SevenNet-l3i5 (machine-learned potential) predicts that a neutral Mn vacancy in V3Mn (Pm-3n) (32-atom cell, V-rich) has a formation enthalpy of 1.8 eV.

SevenNet-l3i5 (machine-learned potential) gives neutral manganese on the iridium site (13-fold site) in Ir6MnTi5 (Immm, no. 71) (24-atom cell, chemical potentials of the pure elements) a formation enthalpy of 1.1 eV.